Formula & Case & Functional & Remark & Result \\
\hline
HfO$_{2}$:(La,F) in the polar Pca2₁ phase, 6.25% cation-site La and 3.12% anion-site F & stress-free, one Hf$_{30}$La$_{2}$O$_{62}$F$_{2}$ SQS, most favourable unconstrained ferroelectric reversal path identified in a cell of 32 f.u. & LDA & not checked against measurements & switching barrier 51.0 meV per formula unit \\
Al(OH) + O⁺ dissociation channel of isolated AlO(OH)⁺ & - & ωB97M-V//ωB97X-D3(BJ) & not checked against measurements & dissociation energy at 0 K 8.39 eV \\
fluorinated wurtzite ZnO(10-10), with 11.9 F per nm² & reaction Zn* + 2 F* + H(Me2amd)(g) → Zn vacancy + ZnF(Me2amd)(g) + HF(g) (Me2amd = N,N'-dimethylacetamidinate) at a top Zn atom (originally bonded to 4 F and 1 O), 1.34 nm² cell & rev-vdW-DF2//r²SCAN+rVV10 & r2SCAN+rVV10 missed its lab check on which materials etch; the surface is metastable, as it has a lower form & overall reaction energy per atom removed 2.14 eV \\
pristine Cu(111) & reaction Ru(dmbd)(CO)3 → Ru(dmbd)(CO)2* + CO* (Ru(dmbd)(CO)3 = tricarbonyl(2,3-dimethylbutadiene)ruthenium) at a full inhibitor layer of 3-hexyne (bound by hexyne → C6H9* + ½ H2; 2.7 per nm²), less one molecule per cell,, 1.48 nm² supercell, gas pressure 10 Pa & transition-state theory on optB88-vdW//r²SCAN+rVV10 & not checked against measurements; from a constrained structure, not a true saddle; the inhibitors move aside, over an unknown barrier; the product can fall back, so it assumes a further step that takes 1 s; the top may be a constrained point on the way into the layer; with estimated vibrations & log10 of the net rate per site in s⁻¹, ignoring competing reactions (150 °C) -13.7; log10 of the net rate per site in s⁻¹, ignoring competing reactions (250 °C) -14.2; log10 of the net rate per site in s⁻¹, ignoring competing reactions (350 °C) -14.6 \\